DFT results

Crystal, Space group, Case, Functional, Remark, Result
trizinc diantimonide (Zn₃Sb₂), Pn3̄m, -, PBEsol, -, volume per atom 24.3 Å³/atom
Bi6 Pb1 Se10, R3̄m, -, PBE+D3(BJ), doubtful: the gap is so narrow that the bands may be inverted, electron band mass 0.12 m0
Co1 Hg1 O4 Pb2, P4/mmm, -, r2SCAN, -, D(E) averaged from about 0.2 eV below to about 0.2 eV above E_F 0.434 states/eV per atom; spin polarization around the Fermi energy -67.84 %; largest on-site spin moment 1.474 Bohr magnetons
CsCl-type ruthenium monosilicide, Pm3̄m, at 12 GPa, PW91, -, volume per atom 12.2 Å³/atom
Ag2P2S3Te3, Cm, -, PBE+D3(BJ), doubtful: the gap is so narrow that the bands may be inverted, m_h* (harmonic average over directions) 0.273 m0
In2 Sn1 Te4, I4̄m2, -, LAK, -, D(E) averaged from about 0.2 eV below to about 0.2 eV above E_F 0.340 states/eV per atom
MgScGaO4, R3m, +4.5% uniaxial strain along [0001], optB86b-vdW, -, calculated bandgap 3.02 eV
Cu1 In1 Tb1, P6̄2m, -0.75% biaxial strain in the (0001) plane, PBEsol, -, magnetization M 2.03 Bohr magnetons per atom